First-principles data

Li₂TaNbO₆ (lithium tantalum niobium oxide) (#146), v_Nb⁰, supercell size: 40 atoms by PW91 => net spin moment of the cell 5 μB, largest spin moment on one atom 0.595 μB
Ba₂SrTi₃O₉ (barium strontium titanium oxide) (#38), N_O (site 3 of 5), with 11.1% nitrogen by PBEsol => net spin moment of the cell 1 μB, largest spin moment on one atom 0.497 μB